{"compound": "GeS", "space_group": "#29", "method": "vdW-DF3-opt2", "ρ [g cm⁻³]": 4.17, "formation energy with respect to competing phases [meV/atom]": 33, "measured": "GeS (amorphous): density 3.31 g/cm³"}
{"compound": "CuGaSe2 with 50% CuInSe2, doped with 10^15 cm⁻³ Li, grown at 350 °C with anion share 1 and copper share 0.8", "method": "VASP (PBEsol with hybrid band edges)", "log10 hole carrier concentration (cm-3)": 16.23, "log₁₀ of the concentration of compensating charges in cm⁻³": 19.37, "chemical-potential supersaturation [eV]": -0.825}
{"compound": "BeCsPS4 (310) surface", "space_group": "#82", "method": "r2SCAN+rVV10", "E_surf [J/m²]": 0.31}
{"compound": "BaGe2Ir2", "space_group": "#139", "method": "r²SCAN", "ρ [g cm⁻³]": 10.38, "formation energy with respect to competing phases [meV/atom]": -103, "cohesive energy of the solid [eV per atom]": 5.50, "electronic DOS g(EF) [per eV per atom]": 0.20}